DFT results

bare GaN(10-10), surface Ga atom (bonded to 3 N, and to Cl of the adsorbate; 0.1 Å below the adsorbate-free surface's top heavy atom; Ga-N 1.89 to 1.99 Å, Ga-adsorbate Cl 2.25 Å; one of 2 alike) beside intact adsorbed TaCl5, coverage 1.01 per nm² | PBEsol ΔSCF on r²SCAN+rVV10 geometries (remark: its lab check passed, but had no case like this; partly dissociated, with a bond stretched by over 18%; its calibration, in a metal, may not carry over) | Ga 2p3/2 core-level binding energy (CLBE, from the surface's pre-adsorption vacuum level, aligned to one measured peak) 1122.36 eV
complexation equilibrium [Pd(H₂O)₄]²⁺ + Br⁻ ⇌ [PdBr(H₂O)₃]⁺ + H₂O in water | ωB97M-V/C-PCM//B3LYP-D4 with no outer waters (remark: the same calculation in ωB97M-V/SMD missed its lab check) | base-10 logarithm of the binding constant K at 25 °C 16.6
aqueous HF etching of the Ge-O bond in a Ge(GeH₃)₂(OH)-OGeH₃ cluster modelling native germanium oxide, plus 3 explicit H2O, etchant conc. 1 M, proceeding associatively on a path other than the lowest found | PBE0-D3(BJ)/SMD//B3LYP-D4 (remark: this method missed its lab check) | ΔG‡ at 25 °C (maximum rise in G from the reactants or any prior minimum) 56.8 kJ/mol
Cl substituting for Al at the Σ3 (112)[11̄0] symmetric tilt grain boundary in RhAl with the CsCl structure, Al substitutional site, 1.3 Å off the boundary plane, 1 solute/0.87 nm² | r2SCAN meta-GGA (remark: not checked against measurements) | bulk-to-segregation-site energy difference for the solute, substitutional in bulk RhAl as reference (negative = exothermic segregation) -0.91 eV
V2AlC (P63/mmc), O trapped at a vacancy of V, O next to 3 Al and 1 V, including the vacancy's formation, O taken from H2O with release of H2, removed V referred to the pure element | RPBE on rescaled r²SCAN geometries (remark: not checked against measurements) | heat of solution without zero-point correction 2.81 eV | energy of dissolution (r2SCAN ZPVE included) 2.61 eV
Al(iPr-amd)(CH₃) on the Al-terminated Ni₂Al₃(101̄1) surface, iPr-amd: N,N'-diisopropylacetamidinate | rev-vdW-DF2 | shortest bond between an Al atom of the adsorbate and an Al atom of the surface 2.54 Å | d(C_ads–Al_surf), shortest 2.07 Å | d(N_ads–Al_surf), shortest 2.02 Å | maximum Al-C bond length within the adsorbate 2.52 Å | longest intra-adsorbate C-C bond length 1.53 Å | aluminum–nitrogen bond length in the adsorbate 1.98 Å
a single Ir adatom at a close-packed step of V(110) | transition-state theory on RPBE with PBEsol's prefactor (remark: the same calculation in r2SCAN+rVV10 missed its lab check on barriers) | rate constant k(25 °C) per path for hops along the step's lower edge 20000 s⁻¹ | rate constant k(100 °C) per path for hops along the step's lower edge 810000 s⁻¹ | rate constant k(250 °C) per path for hops along the step's lower edge 5.4e+07 s⁻¹ | rate constant k(400 °C) per path for hops along the step's lower edge 5.5e+08 s⁻¹
bare TiN(100), C atom (in C4H10O3P; bonded to 2 H and 2 C; one of 2 alike) of reacted BuPO3H2 (split into C4H10O3P (on Ti) and H (on Ti)), coverage 0.56 per nm² | r²SCAN ΔSCF on r²SCAN+rVV10 geometries (remark: its lab check passed, but had no case like this; other products may be lower; the hole is probably overscreened in this small cell; a charge-transfer final state, so the main line may lie higher) | C 1s core-level binding energy (CLBE, Fermi-level reference, aligned to one measured peak) 286.27 eV
glassy In₂O₃, O atom (neighbours In at 2.11 Å (which has 5 O), In at 2.18 Å (5 O), In at 2.27 Å (6 O), In at 2.27 Å (6 O); 2.71 Å from the defect) at an O vacancy (charge 0; the missing O was bonded to 4 In; nearest metals In at 2.0 Å, In at 2.1 Å, In at 2.3 Å, In at 2.8 Å and In at 3.4 Å), 1 eV smearing, energy calibration from the experimental ZnO peak position | LAK with a full core hole on r²SCAN geometries (remark: such values missed their lab check; a learned potential made the glass; the structure isn't a minimum in HSE06; it may ionize in a larger cell) | oxygen K-edge XAS onset (0.25 Mb cross-section threshold) 531.38 eV | centroid energy of the O K-edge absorption spectrum between 528 and 548 eV 537.97 eV | energy of the 1st of 2 peaks in the oxygen K-edge X-ray absorption spectrum 533.6 eV | E_peak (O K-edge XAS, 2nd of 2 peaks) 539.5 eV
amorphous InGaZnO_x (In/Ga/Zn molar ratio 3/2/1), In atom (bonded to 6 O; 2.59 Å from the defect) at interstitial H (charge +1; as a hydroxyl; nearest metals In at 2.6 Å, In at 2.6 Å, Ga at 2.6 Å, Ga at 2.7 Å and In at 3.0 Å) | LAK on r²SCAN geometries (remark: such values missed their lab check, which had only other elements; a learned potential made the glass; the sign means little, as η is near 1) | indium-115 quadrupolar coupling C_Q -102 MHz
GB diffusion of Al in the Σ5 (310)[001] symmetric tilt GB of fcc Rh | r2SCAN meta-GGA (remark: this method missed its lab check) | activation energy Q for diffusion parallel to [13̄0], incl. any defect formation 2.24 eV
a-InZnO (In:Zn = 1:1), Zn atom (neighbours O at 1.96, 2.01 and 2.02 Å; H at 1.61 Å; nearest metal Zn at 2.78 Å; 1.61 Å from the defect) at an O vacancy holding one H (charge 0; as H on metal; the missing O was bonded to 1 In and 2 Zn; nearest metals Zn at 1.8 Å, Zn at 1.9 Å, In at 2.7 Å, Zn at 3.2 Å and Zn at 3.7 Å) | r2SCAN meta-GGA (remark: not checked against measurements; a learned potential made the glass; the isotropic part lacks core polarization; this form is never the stable one in HSE06) | ⁶⁷Zn Fermi contact coupling constant 13.1 MHz | ⁶⁷Zn hyperfine principal value (smallest in magnitude) 12.2 MHz | ⁶⁷Zn hyperfine coupling A_yy (intermediate-magnitude principal value) 12.7 MHz | ⁶⁷Zn hyperfine principal value (largest in magnitude) 14.6 MHz
alpha-Al₂O₃ (R3̄c), point defect Rh(Al), charge -2, spin 1, about C3 symmetry, nucleus: Al with 6 O at 1.78 to 2.00 Å, 3.59 Å from the atom with the most spin, mean of 3 alike | r²SCAN on HSE06 geometries (remark: the isotropic part lacks core polarization) | ²⁷Al isotropic hyperfine coupling constant 1.46 MHz | ²⁷Al anisotropic hyperfine constant b (A∥ = a + 2b) 0.40 MHz
the gas-phase oxidative addition Cu(acac) + SiH2Cl2 → Cu(SiH2Cl)(acac)Cl, acac: acetylacetonate | PBE0-D3(BJ)//ωB97X-D3(BJ) (remark: the same calculation in ωB97M-V missed its lab check on transition metals' reaction enthalpies; a species has a lower, rearranged form; a species is a high-lying triplet, not what would really form) | molar reaction enthalpy Δ_rH at T = 298 K 107.9 kJ/mol
MgSiO₃ with an amorphous structure, one Ar atom | r²SCAN+rVV10 (remark: not checked against measurements; a learned potential made the glass; in some cells a lower path may be missing, or one of the path's saddles is unconfirmed, so the barrier may be too low) | activation energy for permeation, from the gas phase to the top of the easiest path through the glass (median of 5 cells) 3.40 eV | ZPE-corrected permeation barrier (highest point on the lowest-barrier path through the glass, relative to the free gas, median of 5 cells) 3.43 eV | 5-cell median of the bottleneck energy on the easiest diffusion path through the glass, relative to the most stable site 2.80 eV | ZPVE-corrected diffusion energy barrier (top of the easiest percolation path through the glass, lowest-energy site taken as zero, median over 5 cells) 2.81 eV
HfO₂ (Pca2₁), Ta(Hf)-Hᵢ associate, charge -2, C1 symmetry, local vibrational mode: the highest of 3 | r2SCAN meta-GGA | harmonic frequency shift on replacing the defect's hydrogen with deuterium -548.8 cm^-1 | harmonic frequency ratio r = ω(H)/ω(D) for deuterium substitution of the defect's hydrogen 1.406
(101)-oriented α-cristobalite SiO₂ with a single-silanol surface concentration of 4.9 × 10¹⁴ cm⁻², C atom (in C7H9Mn; bonded to 3 C and Mn) of the adsorbed product of the step O-H* + Mn(EtCp)2 → O-Mn(EtCp)* + EtCpH, at a coverage of 0.61/nm² | r²SCAN ΔSCF on r²SCAN+rVV10 geometries (remark: its lab check passed, but had no case like this; the product may have lower forms) | C 1s core-level binding energy (CLBE, from the surface's pre-adsorption vacuum level, aligned to one measured peak) 289.53 eV
silicon (100) surface (2×1) whose dimers each carry one hydrogen atom and one NH₂ group, with all the groups on the same side of the row, C atom (in C5H2F6O2; bonded to 3 F and C; one of 2 alike) of reacted hexafluoroacetylacetone (enol) (inserted into a surface Si-Si bond), at a coverage of 0.85/nm² | PBEsol ΔSCF on r²SCAN+rVV10 geometries (remark: its lab check passed, but had no case like this; other products may be lower; less sure, as electrons probably drifted into a level that the hole pulls down) | C 1s core-level binding energy (CLBE, from the surface's pre-adsorption vacuum level, aligned to one measured peak) 296.59 eV
SiF₃–OSi(OH)₃ + H₃O⁺(aq) (Si–O acid hydrolysis, SiO₂ cluster model), plus 2 explicit H2O, etchant conc. 1 M, proceeding associatively on a path other than the lowest found | LC-ωPBE-D3(BJ)/SMD//B3LYP-D4 (remark: this method missed its lab check; probably too high, as the hydronium must stay beside the bond) | ΔG‡ at 25 °C (maximum rise in G from the reactants or any prior minimum) 80.8 kJ/mol
6-atom silver cluster supported on β-Si₃N₄(101̄0) bearing 4.5 NH₂ and 4.5 NH per square nanometre, unreacted with the surface | HSE06+D3(BJ)//r²SCAN+rVV10 (remark: the same calculation in r2SCAN+rVV10 missed its lab check; may include a change of the surface itself) | energy change on going from the flat-lying to the heaped or upright form -0.07 eV
Cr_Mo–H_ad complex in free-standing monolayer 2H-MoSe₂ | rev-vdW-DF2 | most stable charge state for E_F at midgap 0.00 e
bare anatase TiO2(101), reaction Sn(NMe2)4 → Sn(NMe2)3* + NMe2* (dissociative adsorption), 1.16 nm² cell | RPBE//r²SCAN+rVV10 (remark: r2SCAN+rVV10 missed its lab check on barriers; crowded by its periodic images) | E_a (from the adsorbed state) -0.46 eV | energy of the activated complex with the isolated reactants taken as zero 0.87 eV | E_a,rev 0.02 eV | effective barrier (largest climb from any state to a later one along the reaction path) 1.32 eV
rhombohedral LaAlO₃, point defect Sn(Al), charge -1, atom: Sn with 6 O at 2.11 to 2.20 Å, part of the defect | r²SCAN ΔSCF (remark: such values missed their lab check, which had only other elements) | Sn 3d binding energy minus that of tin substituting for aluminum in charge state +1 -1.70 eV | initial-state component of the Sn 3d XPS chemical shift, referenced to tin substituting for aluminum in the +1 charge state -1.11 eV | Sn 3d XPS shift due to final-state effects (referenced to tin substituting for aluminum in the +1 charge state) -0.59 eV
titanium at the coincidence-lattice interface between Ir(111) and the N-terminated (0001̄) face of wurtzite-structure AlN, most stable interstitial site, 0.77 nm² per solute atom, 4:3 coincidence of surface unit cells, 30° in-plane rotation, strain in AlN of 1% and 1% | r2SCAN meta-GGA (remark: not checked against measurements; an idealized interface, with no sites tried inside the AlN) | ΔE_seg (bulk Ir substitutional reference, negative = exothermic segregation) -0.40 eV